Sc2(CN2)3 in R-3c, #167 was studied in r²SCAN, where its hole effective mass m_h* in the (001) plane equals 4.8 m_0 and its c-axis hole effective mass equals 1.3 m_0.
La6Ge2AsSe3 in C2/m was studied in r2SCAN+rVV10, where its germanium 4p band centre (filled states only, Fermi level at zero) equals -1.18 eV, its As 4s orbital occupancy per atom equals 1.5, its arsenic 4s band centre (filled states only, Fermi level at zero) equals -10.36 eV, its As 4p orbital occupancy per atom equals 3.8, its arsenic 4p band centre (filled states only, Fermi level at zero) equals -2.36 eV and its Se 4p orbital occupancy per atom equals 4.5.
ReRh2Pt2 in I4/mmm, #139 was studied in r²SCAN, where its volume equals 15 A^3/atom.
Within r²SCAN, La2Ni2Al3 in C2/m, #12 is found to have a Ni–Al nearest-neighbor distance of 2.44 Å and a La–Ni nearest-neighbor distance of 2.98 Å.
Within r²SCAN, RbAuSiH6 in P1, #1 is found to have an electron effective mass of 0.83 m_0.
LaCu5Ga7 in Imm2, #44 was studied in r²SCAN, where its ρλ along the worst axis equals 17.9 ×10⁻¹⁶ Ω m².
Within r2SCAN+rVV10, C22H12S2 in P1, #1 is found to have a convex hull distance ΔE_hull of 159 meV/atom, a cohesive energy E_c of 5.61 eV atom⁻¹ and a mass density of 1.55 g cm⁻³.
Within r²SCAN, Y3MgCo8 in R3m, #160 is found to have an Y 4d orbital occupancy per atom of 2.5, an yttrium 4d band centre (filled states only, Fermi level at zero) of -2.48 eV, a Co 3d orbital occupancy per atom of 7.8 and a cobalt 3d band centre (filled states only, Fermi level at zero) of -2.40 eV.